Calculated properties

## CoSi2(111) (bare, Si-Co-Si termination), surface Co atom (bonded to 7 Si, and to Si of the adsorbate; 0.5 Å below the adsorbate-free surface's top heavy atom; one of 2 alike) beside reacted trisilylamine (split into H7NSi3 (on Co and Si), H (on Co) and H (on Co and Si)), at a coverage of 0.91/nm²
RPBE ΔSCF on r2SCAN+rVV10 geometries results
remark: its lab check passed, but had no case like this; its calibration, in a metal, may not carry over; other products may be lower
Co 2p3/2 core-electron binding energy (CEBE) from E_F on a scale anchored to one measured line: 778.90 eV